First-principles data

## AlGaP2 (space group Pmn21, no. 31)
PBEsol results
lowest optical phonon at the zone centre (negative if imaginary): 80.87 cm⁻¹
mean lattice thermal conductivity at 300 K: 41.16 W/(m K)
mean lattice thermal conductivity at 300 K with a single isotope of each element: 42.04 W/(m K)

## Bi3KMg4 (space group P4/mmm, no. 123)
AM05 results
formation energy: -0.31 eV per atom

## Re2CoSn3 (space group Cmmm), on the lattice of Mn2CoSn3
PBEsol results
lowest optical phonon at the zone centre (negative if imaginary): -78.40 cm⁻¹

## Ba6Cd2In3Na (space group Immm, no. 71)
PBEsol results
density of states within about 0.4 eV of the Fermi level: 0.796 states/eV per atom